Computed values

rev-vdW-DF2 predicts that CH3CHCH(ads) on Ir(100) (remark: this method missed its lab check; some starts fell apart, so it may be short-lived) has a formation energy (reference species: CH4(g), H2(g)) of 1.50 eV.
r2SCAN+rVV10//rev-vdW-DF2 gives SiH3 adsorbed on Ru/Si-terminated CsCl-type RuSi(110) precovered with 6.2 CO per nm² (periodic surface cell of 0.97 square nanometres) (remark: the same calculation in rev-vdW-DF2 missed its lab check on clean surfaces) a formation energy (reference species: SiH4(g), H2(g)) of -1.24 eV and an E_ads − E_ads(clean surface), positive if weaker of 0.22 eV.
optB88-vdW//rev-vdW-DF2 gives atomic H on Si-terminated Mo3Si(110) with 17.7 Si per nm² preadsorbed (periodic surface cell of 1.35 square nanometres) (remark: the same calculation in rev-vdW-DF2 missed its lab check on clean surfaces; the surface itself rearranges; the layer rearranges into a lower form than its reference; the search may have missed a lower arrangement of the layer) a formation energy relative to H2(g) of -0.39 eV and an E_ads − E_ads(clean surface), positive if weaker of -0.37 eV.
HISS predicts that V_Al near the SiO2/Al0.25Ga0.75N interface on the polar faces of Al0.25Ga0.75N (0.6 Å into the Al0.25Ga0.75N from interface 1, the metal face, (0001), of Al0.25Ga0.75N against SiO2, at a site bonded to 3 N + 1 O, Fermi level at the VBM of Al0.25Ga0.75N, against fcc Al) (remark: one site in one model; the defect moves or rebonds away from this site; includes a wider rearrangement of the stack; not converged with the cell's size; a hybrid's energy for a metal is a doubtful reference; not checked against measurements) has a formation energy of the defect with charge q = +3 of 2.20 eV.
optB88-vdW//rev-vdW-DF2 gives cyclo[CCCCHCHCH] adsorbed on Rh(100) (remark: the same calculation in rev-vdW-DF2 missed its lab check) a formation energy (reference species: CH4(g), H2(g)) of 7.08 eV.
HISS predicts that an O vacancy near the interface of amorphous Al2O3 on SnO(001) (4.9 Å into the amorphous Al2O3 from interface 2, at a site bonded to 3 Al, Fermi level at the VBM of SnO, against O2 molecules) (remark: one site in one model; not checked against measurements) has a formation energy of the defect with charge q = +1 of 6.92 eV and a formation energy of the defect with charge q = 0 of 6.80 eV.
HSE06 (relaxed in HSE06) gives an interstitial O2 molecule in a-InGaZnO of composition In:Ga:Zn = 2:1:3 (at a site beside a void where it rests at charge 0 as a triplet O2 molecule, with O bonded to Zn at 2.36 Å, Zn at 2.43 Å, and O bonded to Zn at 2.20 Å, Fermi level at the conduction band minimum, against O2 gas) (remark: a learned potential made the glass; not checked against measurements, and a related check on crystals missed; without dispersion; one site in one model; includes a lasting rearrangement of the glass) a formation energy at charge -2 of 0.31 eV.
RPBE//rev-vdW-DF2 gives Al(CH2CHCH2)(CH3) adsorbed on the Al-terminated Ni2Al3(10-11) surface (remark: the same calculation in rev-vdW-DF2 missed its lab check) an E_f [reference phases: Al(s), CH4(g), H2(g)] of 3.40 eV.
optB88-vdW//rev-vdW-DF2 predicts that COOH on (CH3)3CN-precovered Mo(321) (3.0 (CH3)3CN/nm²) (periodic surface cell of 1.67 square nanometres) (remark: the same calculation in rev-vdW-DF2 missed its lab check on clean surfaces; the layer rearranges into a lower form than its reference; the search may have missed a lower arrangement of the layer) has a formation energy taking H2O(g), CH4(g) and H2(g) as reference states of 0.59 eV.
HISS gives a Si vacancy near the interface of SiO2 on relaxed Si0.75Ge0.25(001) (7.9 Å into the Si0.75Ge0.25 from interface 1, at a site bonded to 1 Ge + 3 Si, Fermi level at the VBM of Si0.75Ge0.25, against Si) (remark: one site in one model; the defect moves or rebonds away from this site; not checked against measurements) a formation energy of the defect with charge q = -1 of 5.11 eV.
HISS gives interstitial H near the interface of Al2SiO5 on GaN(0001) (2.8 Å into the amorphous Al2SiO5 from interface 2, the N face, (000-1), of GaN against Al2SiO5, bonded to 1 O at charge +1, bonded to 1 Al at charge -1, Fermi level at the VBM of GaN, against H2 molecules) (remark: one site in one model; its depth differs with its charge; not checked against measurements) a formation energy of the defect with charge q = -1 of 3.56 eV.
HSE06 hybrid DFT predicts that an O interstitial near where Al2O3 meets the (0001) face of Al0.25Ga0.75N (5.4 Å into the Al0.25Ga0.75N from interface 2, the N face, (000-1), of Al0.25Ga0.75N against Al2O3, bonded to 2 Al + 2 Ga at charge +2, bonded to 2 Al + 1 N at charge 0, Fermi level at the VBM of Al0.25Ga0.75N, against O2 molecules) (remark: one site in one model; includes a wider rearrangement of the stack; the defect moves or rebonds away from this site; not checked against measurements) has a formation energy of the defect with charge q = +2 of -1.76 eV and a formation energy of the defect with charge q = +1 of -0.28 eV.